compound & symmetry & method & remark & result & observed \\
\hline
Mn5Tl2Al & I4/mmm & DFT-PBEsol & not the ground state & C13 87.47 GPa; C33 143.1 GPa; C44 60.87 GPa; max. atomic spin moment m$_s$ 2.422 μB; Poisson's ratio (Voigt–Reuss–Hill average) 0.308; polycrystalline longitudinal sound velocity 4.264 km s⁻¹ & - \\
CsGeSb & P6$_3$mc, no. 186 & DFT-r2SCAN & - & C13 14.58 GPa; C33 50.08 GPa; C44 17.04 GPa; Poisson's ratio (Voigt–Reuss–Hill average) 0.239; polycrystalline longitudinal sound velocity 3.170 km s⁻¹; shear sound speed (polycrystalline) 1.856 km s⁻¹ & - \\
GaKPbS$_4$ & I$\bar{4}$, no. 82 & DFT-r2SCAN & - & C13 12.38 GPa; C33 21.67 GPa; C44 8.74 GPa; Poisson's ratio (Voigt–Reuss–Hill average) 0.287; polycrystalline longitudinal sound velocity 2.955 km s⁻¹; shear sound speed (polycrystalline) 1.615 km s⁻¹ & - \\
ordered Mg$_{0.25}$Zn$_{0.75}$Se & P$\bar{4}$m2, no. 115 & DFT-PBEsol & - & C13 50.16 GPa; C33 81.50 GPa; C44 31.42 GPa; Poisson's ratio (Voigt–Reuss–Hill average) 0.325; polycrystalline longitudinal sound velocity 4.397 km s⁻¹; shear sound speed (polycrystalline) 2.237 km s⁻¹ & - \\
Al$_4$BGaP$_6$ & P3m1, no. 156 & DFT-PBEsol & - & C13 50.06 GPa; C33 197.2 GPa; C44 44.01 GPa; Poisson's ratio (Voigt–Reuss–Hill average) 0.272; empirical Vickers hardness estimate 7.460 GPa; polycrystalline longitudinal sound velocity 7.594 km s⁻¹ & - \\
trinickel aluminide (Ni$_3$Al) & I4/mmm, no. 139 & DFT-r2SCAN & - & C13 192.1 GPa; C33 222.1 GPa; C44 141.7 GPa; Poisson's ratio (Voigt–Reuss–Hill average) 0.343; polycrystalline longitudinal sound velocity 6.206 km s⁻¹; shear sound speed (polycrystalline) 3.034 km s⁻¹ & Ni3Al (Pm-3m): Poisson's ratio 0.305 (polycrystal, 298 K) \\
AlCdZr$_2$ & P4/mmm, no. 123 & DFT-r2SCAN & - & C13 75.83 GPa; C33 136.3 GPa; C44 78.05 GPa; Poisson's ratio (Voigt–Reuss–Hill average) 0.306; polycrystalline longitudinal sound velocity 4.866 km s⁻¹; shear sound speed (polycrystalline) 2.574 km s⁻¹ & - \\
TiRuPtAl & I-4m2 & DFT-PBEsol & - & C13 163.1 GPa; C33 336.2 GPa; C44 107.0 GPa; Poisson's ratio (Voigt–Reuss–Hill average) 0.296; polycrystalline longitudinal sound velocity 5.795 km s⁻¹; shear sound speed (polycrystalline) 3.118 km s⁻¹ & - \\